DFT results

Crystal; Symmetry; Theory; Band gap by PBE with spin-orbit coupling [eV]
Li2ZnSn; F-43m, cubic; PBE with spin-orbit coupling; 0.00